Formula & Space group & Case & Theory & Remark & Trapping energy E_trap [eV] \\
\hline
Ga2Ru & Fddd & electron self-trapping & r²SCAN & no self-trapped carrier was found & 0.00 \\
CuYCaTeSe2 & Cmcm & small hole polaron & r²SCAN+rVV10 & no self-trapped carrier was found & 0.00 \\